DFT results

Formula, Case, Method, Ionization energy [eV]
WTe2, "2D form, +1.5% uniaxial strain along a shortest lattice vector", HSE06@PBE, 4.8
HfZrS2Se2, "sheet, -0.75% biaxial strain in its plane", PBE, 5.8